Computed values

Formula  Case  Method  Bader charge of the Sn atom [e]  Total Bader charge of the ligands [e]  Outward displacement of the Sn atom [Å]  Length of the Sn atom's shortest bond to the surface [Å]  Number of the Sn atom's remaining bonds to the surface
SnF$_{4}$ surface with (001) orientation  top Sn atom (originally bonded to 6 F) carrying 2 acnac (the surface has 2 F fewer; acnac = 4-iminopent-2-en-2-olate), cell area 1.65 nm²  r2SCAN+rVV10  2.56  -0.78  2.45  2.17  2